Task: estimate the PBEsol result for a (111) film of Y2Ni6B (about 9 Å thick (on the ordered crystal's own axes)).
Answer: calculated band gap 0.00 eV